The (100) face of LaIr2Al2 [#129] (12.8 Å film) was studied in r2SCAN, where its specific surface energy equals 1.64 J m⁻².